Task: estimate the PBEsol on r2SCAN geometries result for Sb in solid solution in titanium monosilicide (Pnma) (rich limits set by the pure elements or spontaneous vacancies, ignoring other compounds) (remark: the same calculation in r2SCAN missed its lab check).
Answer: equilibrium activation energy of diffusion by Si vacancies, from its most stable site (Ti-rich) 4.24 eV and equilibrium activation energy of diffusion by Si vacancies, from its most stable site (Si-rich) 5.95 eV

Q: What does optB86b-vdW on r2SCAN geometries give for Mg in solid solution in niobium disilicide (P6222) (rich limits set by the pure elements or spontaneous vacancies, ignoring other compounds) (remark: the same calculation in r2SCAN missed its lab check)?
A: The equilibrium activation energy of diffusion by Si vacancies, from its most stable site (Nb-rich) is 2.37 eV and the equilibrium activation energy of diffusion by Si vacancies, from its most stable site (Si-rich) is 3.38 eV.

Task: estimate the r2SCAN result for Ag in solid solution in iridium monosilicide (Pnma) (rich limits set by the pure elements or spontaneous vacancies, ignoring other compounds) (remark: this method missed its lab check).
Answer: equilibrium activation energy of diffusion by Si vacancies, from its most stable site (Ir-rich) 3.21 eV and equilibrium activation energy of diffusion by Si vacancies, from its most stable site (Si-rich) 7.60 eV